{"formula": "bare Ru(0001)", "case": "reaction Ru(dmbd)(CO)3 → Ru(dmbd)(CO)2* + CO* (Ru(dmbd)(CO)3 = tricarbonyl(2,3-dimethylbutadiene)ruthenium) at a full inhibitor layer of butanal (bound by butanal → C4H7O* + ½ H2; 3.8 per nm²), 1.57 nm² cell, gas at 10 Pa", "xc": "transition-state theory on r2SCAN+rVV10", "remark": "not checked against measurements; an unconfirmed saddle; the inhibitors move aside, over an unknown barrier; the product can fall back, so it assumes a further step that takes 1 s; the top may be a constrained point on the way into the layer; with estimated vibrations", "log₁₀ of the net reaction rate per surface site (s⁻¹) at 150 °C, side reactions ignored": -11.2, "log₁₀ of the net reaction rate per surface site (s⁻¹) at 250 °C, side reactions ignored": -9.6, "log₁₀ of the net reaction rate per surface site (s⁻¹) at 350 °C, side reactions ignored": -9.1}
{"formula": "OH-terminated amorphous SiO2 (4.1 OH nm⁻²)", "case": "reaction O-[C4H12NSi]* + HfI4 → O-HfI3* + [C4H12NSi]I at a full inhibitor layer of bis(dimethylamino)dimethylsilane (bound by SiMe2(NMe2)2 + H* → SiC4H12N* + C2H7N; 2.1 per nm²), surface cell area 1.45 nm², p = 10 Pa", "xc": "transition-state theory on HSE06-D3(BJ)//r2SCAN+rVV10", "remark": "not checked against measurements; one patch of a glass that a learned potential made; the slab has a lower form; with estimated vibrations", "log₁₀ of the net reaction rate per surface site (s⁻¹) at 150 °C, side reactions ignored": -10.5, "log₁₀ of the net reaction rate per surface site (s⁻¹) at 250 °C, side reactions ignored": -8.9, "log₁₀ of the net reaction rate per surface site (s⁻¹) at 350 °C, side reactions ignored": -7.7}
{"formula": "OH-terminated amorphous InGaZnO4 (6.9 OH nm⁻²)", "case": "reaction [C6H6N]* + MoO2Cl2 → Cl* + [C6H6N]MoO2Cl at a full inhibitor layer of aniline (bound by aniline + OH* → C6H6N* + H2O; 4.3 per nm²), less one molecule per cell,, surface cell area 1.16 nm², p = 10 Pa", "xc": "transition-state theory on rev-vdW-DF2//r2SCAN+rVV10", "remark": "not checked against measurements; an unconfirmed saddle; in the adsorbed product the ligand only bridges to the surface; one patch of a glass that a learned potential made; the slab has a lower form; with estimated vibrations", "log₁₀ of the net reaction rate per surface site (s⁻¹) at 250 °C, side reactions ignored": -3.1, "log₁₀ of the net reaction rate per surface site (s⁻¹) at 400 °C, side reactions ignored": -1.6, "log₁₀ of the net reaction rate per surface site (s⁻¹) at 550 °C, side reactions ignored": -1.1}
{"formula": "pristine W(110)", "case": "reaction AlEt3 → AlEt2* + Et* (AlEt3 = triethylaluminium) at a full inhibitor layer of (dimethylamino)trimethylsilane (bound by SiMe3(NMe2) → SiC5H14N* + ½ H2; 2.0 per nm²), surface cell area 1.48 nm², p = 10 Pa", "xc": "transition-state theory on rev-vdW-DF2//r2SCAN+rVV10", "remark": "not checked against measurements; from a constrained structure, not a true saddle; the product can fall back, so it assumes a further step that takes 1 s; the top may be a constrained point on the way into the layer; with estimated vibrations", "log₁₀ of the net reaction rate per surface site (s⁻¹) at 150 °C, side reactions ignored": -4.4, "log₁₀ of the net reaction rate per surface site (s⁻¹) at 250 °C, side reactions ignored": -5.2, "log₁₀ of the net reaction rate per surface site (s⁻¹) at 350 °C, side reactions ignored": -6.8}
{"formula": "OH-terminated amorphous TiO2 (4.1 OH nm⁻²)", "case": "reaction C4H9S* + H2O → BuSH + OH* at a full inhibitor layer of butanethiol (bound by BuSH + OH* → C4H9S* + H2O; 2.7 per nm²), surface cell area 1.46 nm², p = 10 Pa", "xc": "transition-state theory on HSE06-D3(BJ)//r2SCAN+rVV10", "remark": "r2SCAN+rVV10 missed its lab check on layers' densities and losses; one patch of a glass that a learned potential made; the loss may only thin the layer", "log₁₀ of the net reaction rate per surface site (s⁻¹) at 150 °C, side reactions ignored": 2.7, "log₁₀ of the net reaction rate per surface site (s⁻¹) at 250 °C, side reactions ignored": 2.5, "log₁₀ of the net reaction rate per surface site (s⁻¹) at 350 °C, side reactions ignored": 2.3, "log₁₀ of the net reaction rate per surface site (s⁻¹) at 450 °C, side reactions ignored": 2.1}
{"formula": "pristine Mo(110)", "case": "reaction [C4H4N]* + Mo(CO)6 → [C4H4N]Mo(CO)5* + CO at a full inhibitor layer of pyrrole (bound by pyrrole → C4H4N* + ½ H2; 4.6 per nm²), surface cell area 1.54 nm², p = 10 Pa", "xc": "transition-state theory on rev-vdW-DF2//r2SCAN+rVV10", "remark": "not checked against measurements; with estimated vibrations", "log₁₀ of the net reaction rate per surface site (s⁻¹) at 150 °C, side reactions ignored": -9.5, "log₁₀ of the net reaction rate per surface site (s⁻¹) at 250 °C, side reactions ignored": -8.4, "log₁₀ of the net reaction rate per surface site (s⁻¹) at 350 °C, side reactions ignored": -7.6}
{"formula": "a-Si3N4 with 4.3 NH2/nm² and 4.3 NH/nm²", "case": "reaction N-H* + HfCl4 → N-HfCl3* + HCl at a full inhibitor layer of acetic acid (bound by AcOH + NH2* → C2H3O2* + NH3; 4.3 per nm²), less one molecule per cell,, surface cell area 1.16 nm², p = 10 Pa", "xc": "transition-state theory on optB88-vdW//r2SCAN+rVV10", "remark": "not checked against measurements; its edge-sharing tetrahedra may be unusually reactive; one patch of a glass that a learned potential made; the slab has a lower form; with estimated vibrations", "log₁₀ of the net reaction rate per surface site (s⁻¹) at 150 °C, side reactions ignored": -5.0, "log₁₀ of the net reaction rate per surface site (s⁻¹) at 250 °C, side reactions ignored": -1.6, "log₁₀ of the net reaction rate per surface site (s⁻¹) at 350 °C, side reactions ignored": 0.8}
{"formula": "Si(100)-(2×1), with one H on each dimer atom", "case": "reaction Si-H* + RuCpEt(CO)2 → Si-RuEt(CO)2* + CpH (RuCpEt(CO)2 = dicarbonyl(cyclopentadienyl)(ethyl)ruthenium), 1.18 nm² cell, gas at 10 Pa", "xc": "transition-state theory on HSE06-D3(BJ)//r2SCAN+rVV10", "remark": "r2SCAN+rVV10 missed its lab check on sticking probabilities", "log₁₀ of the net reaction rate per surface site (s⁻¹) at 150 °C, side reactions ignored": -15.2, "log₁₀ of the net reaction rate per surface site (s⁻¹) at 250 °C, side reactions ignored": -12.4, "log₁₀ of the net reaction rate per surface site (s⁻¹) at 350 °C, side reactions ignored": -10.4, "log₁₀ of the net reaction rate per surface site (s⁻¹) at 450 °C, side reactions ignored": -9.0}
{"formula": "OH-terminated amorphous Al2O3 (7.2 OH nm⁻²)", "case": "reaction O-H* + Si(nBu)(OH)3 → O-Si(nBu)(OH)2* + H2O (Si(nBu)(OH)3 = butyltrihydroxysilane), surface cell area 1.11 nm², p = 10 Pa", "xc": "transition-state theory on HSE06-D3(BJ)//r2SCAN+rVV10", "remark": "r2SCAN+rVV10 missed its lab check on sticking probabilities; a lower path may exist; one patch of a glass that a learned potential made; the saddle covers only part of the step; the slab has a lower form; with estimated vibrations", "log₁₀ of the net reaction rate per surface site (s⁻¹) at 150 °C, side reactions ignored": -1.6, "log₁₀ of the net reaction rate per surface site (s⁻¹) at 250 °C, side reactions ignored": 1.1, "log₁₀ of the net reaction rate per surface site (s⁻¹) at 350 °C, side reactions ignored": 1.8, "log₁₀ of the net reaction rate per surface site (s⁻¹) at 450 °C, side reactions ignored": 0.9}
{"formula": "OH-terminated amorphous HfO2 (6.7 OH nm⁻²)", "case": "reaction [C2H3O2]* + Hf(OtBu)4 → OtBu* + [C2H3O2]Hf(OtBu)3* (Hf(OtBu)4 = tetrakis(tert-butoxo)hafnium) at a full inhibitor layer of acetic acid (bound by AcOH + OH* → C2H3O2* + H2O; 6.7 per nm²), surface cell area 1.19 nm², p = 10 Pa", "xc": "transition-state theory on rev-vdW-DF2//r2SCAN+rVV10", "remark": "not checked against measurements; crowded by its periodic images; from a constrained structure, not a true saddle; one patch of a glass that a learned potential made; other bonds change too; the product can fall back, so it assumes a further step that takes 1 s; with estimated vibrations", "log₁₀ of the net reaction rate per surface site (s⁻¹) at 150 °C, side reactions ignored": -33.5, "log₁₀ of the net reaction rate per surface site (s⁻¹) at 250 °C, side reactions ignored": -31.2, "log₁₀ of the net reaction rate per surface site (s⁻¹) at 350 °C, side reactions ignored": -29.6}
{"formula": "bare TiN(100) surface", "case": "reaction NMe3 → C3H8N* + H* (by C-H scission, with the H going to the surface's N; NMe3 = trimethylamine), surface cell area 1.16 nm², p = 10 Pa", "xc": "transition-state theory on rev-vdW-DF2//r2SCAN+rVV10", "remark": "this method missed its lab check on sticking probabilities; the product can fall back, so it assumes a further step that takes 1 s; with estimated vibrations", "log₁₀ of the net reaction rate per surface site (s⁻¹) at 150 °C, side reactions ignored": -18.5, "log₁₀ of the net reaction rate per surface site (s⁻¹) at 250 °C, side reactions ignored": -17.5, "log₁₀ of the net reaction rate per surface site (s⁻¹) at 350 °C, side reactions ignored": -16.8, "log₁₀ of the net reaction rate per surface site (s⁻¹) at 450 °C, side reactions ignored": -16.2}
{"formula": "amorphous MoO3 with 4.1 OH per nm² (a model of molybdenum's native oxide)", "case": "reaction [C4H9O3P]H* + HfCl4 → [C4H9O3P]HfCl3* + HCl at a full inhibitor layer of butylphosphonic acid (bound by BuPO3H2 + OH* → PC4H10O3* + H2O; 3.4 per nm²), less one molecule per cell,, 1.46 nm² cell, gas at 10 Pa", "xc": "transition-state theory on rev-vdW-DF2//r2SCAN+rVV10", "remark": "not checked against measurements; a structure isn't fully relaxed; from a constrained structure, not a true saddle; one patch of a glass that a learned potential made; the reference layer relaxed to a lower form; with estimated vibrations", "log₁₀ of the net reaction rate per surface site (s⁻¹) at 150 °C, side reactions ignored": 4.1, "log₁₀ of the net reaction rate per surface site (s⁻¹) at 250 °C, side reactions ignored": 4.0, "log₁₀ of the net reaction rate per surface site (s⁻¹) at 350 °C, side reactions ignored": 3.6}